When Sc2Pt6B in Fm-3m is calculated with HSE06 (remark: doubtful: it includes the strain energy of another functional's geometry), the formation energy from the elements is -1.13 eV/atom.

We ran PET-MAD-S 1.6 (machine-learned potential) on Cu2In3Au2 in C2/m and found that its lowest optical phonon frequency at Γ (imaginary shown as negative) is 45.06 1/cm.

When CdGeI4 in C2/m is calculated with BEEF-vdW, the polycrystalline shear modulus in the Voigt-Reuss-Hill approximation is 5.49 GPa, the Hill Young's modulus E_H is 14.18 GPa and the Poisson's ratio (Voigt–Reuss–Hill average) is 0.292.

When CoAl5 in P4/mmm (at the lattice parameters of AgAl5) is calculated with HSE06, the electronic density of states near the Fermi level (within about 0.2 eV) is 0.319 states/eV per atom.